Sc5Co4Pb [P4/mmm] was studied in DFT-LDA, where its net magnetic moment μ equals 0.0 μB per atom.